Computed values

crystal; space group; system; theory; remark; result
SnAlV6; Pm-3, No. 200; neutral point defect Va_Al, simulation box of 32 atoms; PBEsol+DMFT; -; "highest long-lived on-site d-electron moment in the paramagnetic (PM) phase 0.394 Bohr magnetons; largest instantaneous d-shell moment m_inst 1.959 Bohr magnetons"
HfNi2Si2; I4/mmm; -; PBEsol+DMFT; -; "highest long-lived on-site d-electron moment in the paramagnetic (PM) phase 0.052 Bohr magnetons; largest instantaneous d-shell moment m_inst 0.963 Bohr magnetons"
(1 1 0) NiMgN surface; P4/mmm, No. 123; 6.6 Å thick film; PBEsol+DMFT; -; "highest long-lived on-site d-electron moment in the paramagnetic (PM) phase 0.250 Bohr magnetons; largest instantaneous d-shell moment m_inst 1.053 Bohr magnetons; quasiparticle mass enhancement 1.699"
TiSn2O4; P42/mbc, No. 135; point defect H_O (next to 1 Sn and 2 Ti), substituted fraction x = 1/16; PBEsol+DMFT; doubtful: the run may have ended in a false, metastable or unconverged electronic or spin state; "highest long-lived on-site d-electron moment in the paramagnetic (PM) phase 0.003 Bohr magnetons; largest instantaneous d-shell moment m_inst 1.105 Bohr magnetons"
Co8Hf; I4/mmm, No. 139; -; PBEsol+DMFT; -; "highest long-lived on-site d-electron moment in the paramagnetic (PM) phase 0.635 Bohr magnetons; largest instantaneous d-shell moment m_inst 1.552 Bohr magnetons"
rutile RuO2; -; -; PBEsol+DMFT; -; "highest long-lived on-site d-electron moment in the paramagnetic (PM) phase 0.678 Bohr magnetons; largest instantaneous d-shell moment m_inst 1.672 Bohr magnetons"
(0 0 1) perovskite RuCaO3 surface; -; 5.3 Å thick film; PBEsol+DMFT; -; "highest long-lived on-site d-electron moment in the paramagnetic (PM) phase 1.491 Bohr magnetons; largest instantaneous d-shell moment m_inst 2.034 Bohr magnetons"
MnCuCs2Cl6; I4/mmm, No. 139; neutral point defect H_i, simulation box of 30 atoms; PBEsol+DMFT; doubtful: differences from other cells or methods may come from unequal k-meshes, smearings or other settings; "highest long-lived on-site d-electron moment in the paramagnetic (PM) phase 4.812 Bohr magnetons; largest instantaneous d-shell moment m_inst 4.831 Bohr magnetons"